Relaxed structures from a DFT study of interstitial Be at the 90° Shockley partial in Si (Fd-3m)

They can include metastable forms and reference structures, such as a clean host or a free molecule. Learned potentials proposed many of the starting structures, and made any amorphous part.

The defect in the dipole's cell (BeSi576, charge +1, net moment 1 μB), relaxed in r2SCAN:
577
Lattice="18.8602 -18.9094 0.0129 21.0645 18.9094 -0.0214 0 0 15.3992" pbc="T T T"
Si 19.642 -16.148 0.019
Si 21.83 -15.347 0.02
Si 15.071 -12.994 0.016
Si 21.739 -12.99 0.014
Si 17.294 -12.202 0.017
Si 23.924 -12.162 0.013
Si 10.55 -9.865 0.016
Si 17.261 -9.836 0.013
Si 23.897 -9.82 0.01
Si 19.487 -9.053 0.013
Si 19.517 -6.692 0.013
Si 26.124 -6.701 0.003
Si 8.259 -5.884 0.01
Si 15.069 -5.896 0.007
Si 21.745 -5.903 0.011
Si 28.337 -5.935 0.03
Si 28.368 -3.592 0.05
Si 34.79 -3.627 0.011
Si 15.167 -3.53 0.006
Si 21.848 -3.545 0.013
Si 3.678 -2.758 0.019
Si 17.441 -2.757 0.007
Si 24.083 -2.755 0.009
Si 17.737 -0.408 0.015
Si 1.084 0.398 0.03
Si 19.975 0.398 -0.002
Si 20.258 2.748 0.008
Si 34.015 2.714 0.021
Si 7.34 2.79 0.002
Si 13.744 2.894 0.017
Si 29.333 3.417 0.048
Si 22.508 3.544 0.008
Si 15.953 3.603 0.008
Si 36.229 3.551 0.005
Si 29.367 5.821 0.017
Si 16.016 5.939 0.009
Si 22.617 5.902 0.005
Si 31.611 6.642 -0.001
Si 18.225 6.71 0.003
Si 24.861 6.678 0.009
Si 24.893 9.045 0.004
Si 11.641 9.061 -0.008
Si 18.248 9.057 0.005
Si 13.846 9.824 0.021
Si 20.456 9.849 -0.002
Si 27.128 9.826 0.014
Si 20.422 12.204 -0.004
Si 27.103 12.203 0.001
Si 16.017 12.944 -0.016
Si 22.631 12.995 -0.006
Si 22.534 15.354 -0.008
Si 18.094 16.136 -0.014
Si 3.349 -0.398 0.081
Si 7.63 0.427 0.072
Si 13.826 12.162 0.059
Si 30.577 -2.863 0.211
Si 13.348 0.612 0.264
Si 31.126 -0.623 0.721
Si 11.135 0.616 1.255
Si 33.329 -0.613 1.701
Si 11.719 -3.425 1.807
Si 10.578 2.867 1.76
Si 16.325 -16.144 1.943
Si 18.527 -15.343 1.944
Si 18.423 -12.987 1.939
Si 25.023 -12.961 1.924
Si 13.898 -12.253 1.94
Si 20.631 -12.198 1.937
Si 13.893 -9.861 1.931
Si 20.596 -9.842 1.934
Si 27.184 -9.822 1.909
Si 16.133 -9.062 1.94
Si 29.402 -9.101 1.928
Si 9.431 -9.042 1.943
Si 22.805 -9.043 1.936
Si 29.395 -6.782 1.939
Si 16.166 -6.685 1.942
Si 22.831 -6.694 1.935
Si 9.435 -6.637 1.93
Si 18.413 -5.907 1.939
Si 25.047 -5.912 1.93
Si 11.687 -5.824 1.87
Si 25.132 -3.561 1.937
Si 4.833 -3.536 1.948
Si 18.516 -3.544 1.943
Si 20.767 -2.751 1.934
Si 14.057 -2.702 1.91
Si 21.039 -0.4 1.919
Si 27.604 -0.428 1.903
Si 23.308 0.392 1.874
Si 37.706 0.405 1.913
Si 23.618 2.74 1.922
Si 4.076 2.76 1.934
Si 16.967 2.754 1.937
Si 32.732 3.39 1.937
Si 19.192 3.546 1.935
Si 25.911 3.494 1.923
Si 6.227 3.607 1.906
Si 12.712 3.729 1.922
Si 32.722 5.805 1.923
Si 19.297 5.901 1.929
Si 25.987 5.87 1.924
Si 12.734 6.036 1.931
Si 14.949 6.738 1.932
Si 21.521 6.697 1.929
Si 8.341 6.765 1.863
Si 28.269 9.025 1.936
Si 14.953 9.067 1.943
Si 21.556 9.057 1.926
Si 17.151 9.849 1.927
Si 23.78 9.846 1.926
Si 17.116 12.193 1.926
Si 23.755 12.211 1.923
Si 19.308 12.988 1.92
Si 25.979 13.007 1.926
Si 19.205 15.338 1.912
Si 21.392 16.143 1.913
Si 21.079 18.502 1.923
Si 31.586 -6.018 2.023
Si 33.736 -2.901 1.955
Si 27.346 -2.784 1.974
Si 7.057 -2.707 1.956
Si 14.529 -0.374 2.011
Si 4.48 0.413 2
Si 16.747 0.4 1.962
Si 30.386 2.645 2.038
Si 28.252 6.622 1.958
Si 31.568 -3.696 2.132
Si 6.792 -0.34 2.107
Si 29.794 0.346 2.358
Si 11.234 -0.343 3.463
Si 34.259 0.342 3.699
Si 9.468 3.681 3.696
Si 26.087 -9.073 3.841
Si 12.776 -9.03 3.848
Si 12.792 -6.631 3.826
Si 10.658 -2.649 3.754
Si 24.287 -0.406 3.832
Si 36.569 -0.417 3.786
Si 1.102 0.404 3.844
Si 26.504 0.371 3.791
Si 33.989 2.707 3.832
Si 13.685 2.782 3.828
Si 22.521 3.541 3.848
Si 36.213 3.535 3.837
Si 22.628 5.905 3.849
Si 9.449 6.006 3.765
Si 24.874 6.685 3.846
Si 18.238 9.039 3.848
Si 24.91 9.06 3.846
Si 20.414 12.193 3.845
Si 27.147 12.25 3.845
Si 22.62 12.985 3.844
Si 22.517 15.341 3.838
Si 18.11 16.146 3.839
Si 19.648 -16.146 3.869
Si 21.834 -15.343 3.87
Si 15.066 -13.009 3.859
Si 21.734 -12.992 3.863
Si 17.29 -12.213 3.862
Si 23.926 -12.196 3.858
Si 10.547 -9.869 3.864
Si 23.888 -9.853 3.857
Si 17.262 -9.848 3.86
Si 19.487 -9.061 3.859
Si 19.519 -6.701 3.859
Si 26.088 -6.746 3.853
Si 28.302 -6.043 3.859
Si 15.054 -5.87 3.865
Si 21.743 -5.906 3.858
Si 8.322 -5.805 3.864
Si 28.323 -3.736 3.876
Si 21.844 -3.551 3.856
Si 34.822 -3.616 3.892
Si 15.127 -3.493 3.871
Si 8.31 -3.389 3.854
Si 3.654 -2.768 3.862
Si 24.068 -2.759 3.856
Si 17.42 -2.743 3.869
Si 3.334 -0.407 3.868
Si 17.72 -0.394 3.924
Si 13.43 0.425 3.902
Si 19.99 0.397 3.877
Si 20.271 2.748 3.857
Si 26.982 2.699 3.882
Si 7.295 2.891 3.857
Si 15.902 3.552 3.856
Si 29.356 5.822 3.917
Si 15.993 5.903 3.856
Si 31.607 6.636 3.856
Si 18.207 6.688 3.851
Si 11.642 6.769 3.852
Si 11.637 9.089 3.86
Si 13.855 9.809 3.876
Si 20.445 9.838 3.85
Si 27.151 9.857 3.853
Si 13.843 12.131 3.906
Si 16.019 12.952 3.863
Si 30.453 -2.869 4.049
Si 29.32 3.423 3.983
Si 7.705 0.602 4.123
Si 29.897 -0.619 4.556
Si 9.907 0.606 5.124
Si 27.683 -0.617 5.538
Si 10.445 2.85 5.628
Si 11.709 -3.434 5.74
Si 33.413 -0.434 5.723
Si 37.701 0.397 5.704
Si 8.356 6.745 5.715
Si 21.105 18.509 5.742
Si 16.302 -16.154 5.786
Si 18.51 -15.356 5.792
Si 18.414 -12.997 5.79
Si 25.022 -12.946 5.797
Si 13.941 -12.204 5.784
Si 20.622 -12.208 5.789
Si 20.586 -9.853 5.787
Si 13.915 -9.829 5.771
Si 27.192 -9.832 5.761
Si 22.793 -9.062 5.781
Si 29.398 -9.07 5.794
Si 9.429 -9.046 5.79
Si 16.151 -9.047 5.782
Si 16.18 -6.68 5.779
Si 22.813 -6.716 5.784
Si 29.395 -6.748 5.802
Si 9.433 -6.645 5.786
Si 31.6 -6.009 5.836
Si 18.425 -5.905 5.783
Si 25.022 -5.946 5.778
Si 11.68 -5.831 5.764
Si 4.817 -3.553 5.779
Si 25.081 -3.612 5.785
Si 18.531 -3.547 5.783
Si 27.288 -2.899 5.778
Si 20.78 -2.751 5.784
Si 33.703 -2.795 5.788
Si 7.026 -2.71 5.77
Si 14.017 -2.695 5.82
Si 21.059 -0.401 5.795
Si 4.32 0.407 5.819
Si 16.587 0.407 5.848
Si 23.296 0.404 5.778
Si 16.954 2.749 5.785
Si 4.08 2.771 5.782
Si 23.597 2.753 5.783
Si 19.188 3.54 5.778
Si 25.87 3.53 5.784
Si 32.859 3.511 5.788
Si 6.236 3.628 5.801
Si 12.658 3.581 5.755
Si 12.703 5.926 5.763
Si 19.295 5.899 5.777
Si 25.971 5.895 5.781
Si 32.785 5.884 5.776
Si 14.917 6.687 5.781
Si 21.522 6.689 5.774
Si 28.227 6.665 5.81
Si 14.941 9.024 5.793
Si 21.555 9.049 5.773
Si 28.258 9.05 5.787
Si 17.145 9.812 5.775
Si 23.78 9.834 5.772
Si 17.125 12.153 5.77
Si 23.751 12.199 5.767
Si 19.308 12.986 5.769
Si 25.972 12.991 5.769
Si 19.22 15.343 5.764
Si 21.406 16.146 5.765
Si 31.582 -3.687 5.9
Si 6.527 -0.375 5.882
Si 14.264 -0.334 5.948
Si 30.636 2.681 5.89
Si 31.231 0.375 6.182
Si 9.813 -0.374 7.31
Si 26.763 0.336 7.546
Si 10.407 -2.682 7.597
Si 24.444 -0.411 7.646
Si 34.521 0.372 7.603
Si 9.464 3.673 7.588
Si 9.44 5.996 7.642
Si 19.644 -16.149 7.716
Si 21.832 -15.347 7.718
Si 15.074 -12.993 7.714
Si 21.739 -12.991 7.714
Si 17.295 -12.2 7.716
Si 23.923 -12.162 7.713
Si 10.549 -9.862 7.716
Si 17.262 -9.835 7.713
Si 23.897 -9.821 7.709
Si 12.785 -9.051 7.698
Si 19.488 -9.052 7.712
Si 26.105 -9.041 7.686
Si 12.814 -6.665 7.675
Si 19.518 -6.691 7.713
Si 26.123 -6.702 7.701
Si 8.259 -5.884 7.71
Si 15.07 -5.895 7.706
Si 21.746 -5.902 7.711
Si 28.335 -5.937 7.72
Si 28.38 -3.593 7.734
Si 34.817 -3.637 7.679
Si 8.184 -3.51 7.699
Si 15.167 -3.529 7.706
Si 21.851 -3.543 7.714
Si 3.68 -2.758 7.719
Si 17.441 -2.756 7.707
Si 24.086 -2.753 7.708
Si 17.737 -0.406 7.716
Si 36.73 -0.412 7.66
Si 1.091 0.398 7.724
Si 19.976 0.399 7.699
Si 20.258 2.748 7.708
Si 27.021 2.696 7.67
Si 34.02 2.708 7.711
Si 7.339 2.789 7.701
Si 13.744 2.893 7.717
Si 29.329 3.433 7.743
Si 22.507 3.545 7.708
Si 15.953 3.602 7.707
Si 36.229 3.552 7.703
Si 29.362 5.831 7.721
Si 16.017 5.937 7.708
Si 22.616 5.903 7.705
Si 31.609 6.647 7.698
Si 11.645 6.737 7.683
Si 18.226 6.709 7.704
Si 24.86 6.679 7.708
Si 24.892 9.046 7.704
Si 11.642 9.059 7.69
Si 18.249 9.055 7.704
Si 13.852 9.808 7.716
Si 20.457 9.848 7.698
Si 27.127 9.828 7.714
Si 13.837 12.137 7.736
Si 20.425 12.204 7.694
Si 27.102 12.204 7.701
Si 16.024 12.937 7.684
Si 22.632 12.994 7.694
Si 22.537 15.353 7.692
Si 18.11 16.134 7.686
Si 30.592 -2.861 7.845
Si 3.353 -0.399 7.778
Si 7.628 0.426 7.771
Si 13.348 0.611 7.964
Si 31.138 -0.62 8.359
Si 11.134 0.615 8.955
Si 33.338 -0.608 9.358
Si 11.718 -3.424 9.506
Si 10.578 2.866 9.46
Si 16.332 -16.142 9.637
Si 18.531 -15.341 9.642
Si 18.426 -12.985 9.638
Si 25.023 -12.961 9.623
Si 13.9 -12.251 9.637
Si 20.633 -12.196 9.637
Si 13.894 -9.859 9.63
Si 20.598 -9.841 9.634
Si 27.184 -9.824 9.607
Si 16.134 -9.061 9.64
Si 29.401 -9.102 9.626
Si 9.431 -9.041 9.643
Si 22.806 -9.042 9.635
Si 29.394 -6.782 9.628
Si 16.166 -6.685 9.642
Si 22.833 -6.692 9.634
Si 9.435 -6.636 9.63
Si 18.413 -5.907 9.639
Si 25.048 -5.91 9.627
Si 11.686 -5.823 9.57
Si 25.14 -3.56 9.635
Si 4.833 -3.535 9.649
Si 18.517 -3.543 9.643
Si 33.751 -2.895 9.615
Si 20.768 -2.751 9.635
Si 14.056 -2.701 9.61
Si 21.044 -0.399 9.618
Si 27.6 -0.426 9.588
Si 23.315 0.391 9.57
Si 37.729 0.409 9.599
Si 23.617 2.741 9.621
Si 4.076 2.76 9.634
Si 16.966 2.755 9.638
Si 32.736 3.393 9.623
Si 19.192 3.547 9.635
Si 25.91 3.493 9.616
Si 6.227 3.606 9.605
Si 12.712 3.728 9.622
Si 32.723 5.807 9.618
Si 19.297 5.902 9.63
Si 25.987 5.869 9.623
Si 12.735 6.035 9.63
Si 14.951 6.733 9.633
Si 21.521 6.698 9.629
Si 8.341 6.764 9.562
Si 28.267 9.03 9.638
Si 14.957 9.059 9.64
Si 21.555 9.057 9.627
Si 17.154 9.846 9.629
Si 23.78 9.846 9.626
Si 17.123 12.19 9.621
Si 23.755 12.211 9.623
Si 19.313 12.988 9.62
Si 25.979 13.008 9.627
Si 19.211 15.338 9.613
Si 21.397 16.143 9.616
Si 21.094 18.503 9.62
Si 31.595 -6.05 9.69
Si 31.599 -3.736 9.734
Si 27.358 -2.783 9.66
Si 7.056 -2.707 9.657
Si 14.528 -0.373 9.711
Si 4.479 0.413 9.701
Si 16.746 0.401 9.663
Si 30.388 2.647 9.724
Si 28.249 6.63 9.658
Si 6.792 -0.34 9.807
Si 29.796 0.341 9.992
Si 11.233 -0.342 11.163
Si 34.297 0.364 11.331
Si 9.468 3.682 11.395
Si 26.092 -9.066 11.54
Si 12.777 -9.031 11.547
Si 12.792 -6.631 11.525
Si 10.658 -2.649 11.454
Si 24.291 -0.407 11.531
Si 36.595 -0.41 11.471
Si 1.104 0.406 11.546
Si 26.51 0.374 11.486
Si 33.999 2.723 11.515
Si 13.685 2.782 11.528
Si 22.521 3.541 11.547
Si 36.223 3.541 11.532
Si 22.628 5.904 11.549
Si 9.449 6.006 11.464
Si 24.874 6.684 11.545
Si 24.91 9.06 11.546
Si 20.414 12.194 11.547
Si 27.146 12.251 11.547
Si 22.621 12.985 11.546
Si 22.517 15.342 11.541
Si 18.108 16.149 11.537
Si 19.649 -16.144 11.569
Si 21.835 -15.34 11.57
Si 15.07 -13.004 11.556
Si 21.736 -12.99 11.563
Si 17.293 -12.209 11.561
Si 23.929 -12.192 11.558
Si 10.548 -9.869 11.563
Si 17.264 -9.846 11.559
Si 23.892 -9.848 11.557
Si 19.489 -9.059 11.559
Si 19.52 -6.7 11.558
Si 26.095 -6.736 11.551
Si 28.313 -6.03 11.551
Si 15.054 -5.87 11.565
Si 21.745 -5.905 11.558
Si 8.322 -5.804 11.564
Si 28.317 -3.715 11.586
Si 21.847 -3.551 11.556
Si 34.814 -3.611 11.559
Si 15.126 -3.493 11.571
Si 8.31 -3.389 11.555
Si 30.487 -2.902 11.649
Si 3.654 -2.767 11.565
Si 24.074 -2.759 11.553
Si 17.42 -2.743 11.569
Si 3.335 -0.406 11.571
Si 17.721 -0.394 11.624
Si 13.429 0.425 11.602
Si 19.992 0.397 11.575
Si 20.271 2.748 11.557
Si 26.978 2.701 11.579
Si 7.295 2.892 11.557
Si 15.901 3.552 11.558
Si 29.358 5.825 11.614
Si 15.993 5.904 11.559
Si 31.609 6.635 11.553
Si 18.207 6.688 11.553
Si 11.642 6.77 11.552
Si 18.238 9.039 11.55
Si 11.637 9.09 11.557
Si 13.858 9.803 11.574
Si 20.445 9.838 11.552
Si 27.15 9.858 11.555
Si 13.855 12.125 11.578
Si 16.026 12.954 11.558
Si 29.314 3.424 11.662
Si 7.703 0.602 11.824
Si 29.835 -0.584 12.211
Si 9.907 0.607 12.824
Be 31.719 -1.616 12.936
Si 27.666 -0.593 13.264
Si 10.445 2.85 13.328
Si 11.709 -3.435 13.439
Si 33.502 -0.37 13.382
Si 37.698 0.402 13.404
Si 8.358 6.748 13.414
Si 21.103 18.511 13.444
Si 16.303 -16.149 13.486
Si 18.512 -15.353 13.492
Si 18.414 -12.995 13.49
Si 25.024 -12.943 13.497
Si 13.942 -12.208 13.482
Si 20.624 -12.206 13.489
Si 20.588 -9.851 13.487
Si 13.914 -9.831 13.47
Si 27.193 -9.828 13.46
Si 22.796 -9.059 13.481
Si 29.401 -9.068 13.493
Si 9.429 -9.048 13.489
Si 16.15 -9.048 13.482
Si 16.179 -6.681 13.479
Si 22.816 -6.713 13.483
Si 29.385 -6.742 13.502
Si 9.433 -6.646 13.486
Si 31.607 -6.05 13.516
Si 18.424 -5.906 13.482
Si 25.028 -5.942 13.478
Si 11.68 -5.832 13.464
Si 4.817 -3.552 13.48
Si 25.086 -3.607 13.484
Si 18.53 -3.548 13.481
Si 27.295 -2.882 13.493
Si 20.78 -2.751 13.482
Si 33.711 -2.798 13.471
Si 7.026 -2.709 13.471
Si 14.017 -2.696 13.519
Si 21.061 -0.402 13.493
Si 4.319 0.408 13.522
Si 16.587 0.406 13.547
Si 23.299 0.404 13.477
Si 16.954 2.748 13.485
Si 4.08 2.773 13.483
Si 23.597 2.753 13.483
Si 19.188 3.539 13.478
Si 25.87 3.53 13.484
Si 32.868 3.503 13.48
Si 6.237 3.63 13.501
Si 12.658 3.582 13.455
Si 12.703 5.928 13.462
Si 19.295 5.898 13.477
Si 25.971 5.895 13.481
Si 32.784 5.88 13.473
Si 14.915 6.692 13.484
Si 21.522 6.688 13.474
Si 28.228 6.661 13.509
Si 14.938 9.032 13.498
Si 21.555 9.049 13.473
Si 28.259 9.048 13.487
Si 17.144 9.816 13.476
Si 23.78 9.834 13.473
Si 17.122 12.159 13.471
Si 23.751 12.198 13.468
Si 19.306 12.987 13.47
Si 25.972 12.992 13.47
Si 19.21 15.344 13.465
Si 21.399 16.148 13.467
Si 6.527 -0.375 13.583
Si 14.264 -0.335 13.648
Si 30.635 2.69 13.564
Si 31.548 -3.728 13.666
Si 31.216 0.369 13.935
Si 9.814 -0.374 15.01
Si 10.408 -2.682 15.297
Si 26.751 0.346 15.272
Si 9.465 3.675 15.287
Si 9.441 5.998 15.342
Si 12.785 -9.053 15.397
Si 26.105 -9.04 15.387
Si 12.814 -6.667 15.375
Si 8.184 -3.511 15.398
Si 24.436 -0.412 15.351
Si 36.722 -0.41 15.359
Si 34.507 0.373 15.354
Si 27.018 2.701 15.373
Si 11.645 6.739 15.382
